Simulation summary

monoclinic LiNa₅Cl₄Br₂ (space group C2)
functional: PBEsol
crystallographic density Dx: 2.612 g/cm3
mean nearest-neighbour (NN) spacing: 2.731 Å
lattice parameter a: 6.924 Å
lattice parameter b: 11.96 Å
cell parameter along the c axis: 6.919 Å
interaxial angle β in the conventional cell: 110.0 °

orthorhombic ZnCu₂MgO₄ (space group Pmmm)
functional: PBEsol
crystallographic density Dx: 6.269 g/cm3
mean nearest-neighbour (NN) spacing: 2.093 Å
lattice parameter a: 2.984 Å
lattice parameter b: 4.192 Å
cell parameter along the c axis: 5.947 Å
average bond length from Mg to its 6 closest atoms: 2.091 Å

monoclinic BiInSb₆Te₁₂ (space group Pm)
functional: PBE+D3(BJ)
crystallographic density Dx: 6.818 g/cm3
mean nearest-neighbour (NN) spacing: 3.018 Å
lattice parameter a: 7.425 Å
lattice parameter b: 4.283 Å
cell parameter along the c axis: 19.96 Å
interaxial angle β in the conventional cell: 97.21 °

monoclinic Hf₂S₂TeSe (space group Pm)
functional: PBE+D3(BJ)
crystallographic density Dx: 7.042 g/cm3
mean nearest-neighbour (NN) spacing: 2.605 Å
average bond length from Se to its 3 closest atoms: 2.677 Å
average bond length from Te to its 3 closest atoms: 2.879 Å